{"compound": "bare Nb(110)", "system": "ordered monolayer of the carboxylic acid C5H10O2 (R-COOH → RCOO* + ½ H2, R = butyl)", "method": "r2SCAN+rVV10 on rev-vdW-DF2 geometries", "remark": "this kind of calculation missed its lab check; at one density or more, a carboxylate has bent over, and binds through its carbon too", "surface coverage that minimizes the energy per molecule (out of 3.72, 4.34 and 5.21) [molecules/nm²]": 3.72}
{"compound": "bare Cu(110) substrate", "system": "ordered monolayer of the phosphonic acid C12H27O3P (R-PO(OH)2 → RPO3H* + ½ H2, R = dodecyl)", "method": "BEEF-vdW on rev-vdW-DF2 geometries", "remark": "this kind of calculation missed its lab check", "surface coverage that minimizes the energy per molecule (out of 3.19, 3.72 and 4.46) [molecules/nm²]": 3.19}
{"compound": "bare tetragonal SrTiO3(001), SrO-ended", "system": "ordered monolayer of the sulfonic acid C18H38O3S (R-SO3H → RSO3* + H*, R = octadecyl, H* on a surface anion)", "method": "r2SCAN+rVV10 on rev-vdW-DF2 geometries", "remark": "this kind of calculation missed its lab check", "surface coverage that minimizes the energy per molecule (out of 2.2, 3.3 and 4.95) [molecules/nm²]": 2.20}
{"compound": "bare Ta(110)", "system": "ordered monolayer of the amine C12H27N (R-NH2 → RNH2*, R = dodecyl)", "method": "BEEF-vdW on rev-vdW-DF2 geometries", "remark": "this kind of calculation missed its lab check", "surface coverage that minimizes the energy per molecule (out of 3.72, 4.35 and 5.21) [molecules/nm²]": 4.35}
{"compound": "bare Rh(111) substrate", "system": "ordered monolayer of the carboxylic acid C9H18O2 (R-COOH → RCOO* + ½ H2, R = octyl)", "method": "optB88-vdW on rev-vdW-DF2 geometries", "remark": "this kind of calculation missed its lab check", "surface coverage that minimizes the energy per molecule (out of 4.02, 4.6 and 5.36) [molecules/nm²]": 4.02}
{"compound": "bare WC(0001), ending in W", "system": "ordered monolayer of the thiol C10H5F17S (R-SH → RS* + ½ H2, R = 1H,1H,2H,2H-perfluorodecyl)", "method": "rev-vdW-DF2", "remark": "this kind of calculation missed its lab check", "surface coverage that minimizes the energy per molecule (out of 2.28, 2.73 and 3.42) [molecules/nm²]": 2.28}
{"compound": "bare monoclinic ZrO2(001)", "system": "ordered monolayer of the thiol C6H6S (R-SH → RS* + H*, R = phenyl, H* on a surface anion)", "method": "rev-vdW-DF2", "remark": "this kind of calculation missed its lab check", "optimal packing density in terms of energy per molecule, comparing 2.48 and 3.73 [molecules/nm²]": 2.48}
{"compound": "bare rutile TiO2(110)", "system": "ordered monolayer of the phosphonic acid C12H24F3O3P (R-PO(OH)2 → RPO3H* + H*, R = 12,12,12-trifluorododecyl, H* on a surface anion)", "method": "r2SCAN+rVV10 on rev-vdW-DF2 geometries", "remark": "this kind of calculation missed its lab check; sensitive to the slab's thickness; at one density or more, not every molecule is bonded to the surface; at one density or more, protons moved, so the layer isn't quite the equation's product", "surface coverage that minimizes the energy per molecule (out of 2.61, 3.49 and 3.92) [molecules/nm²]": 2.61}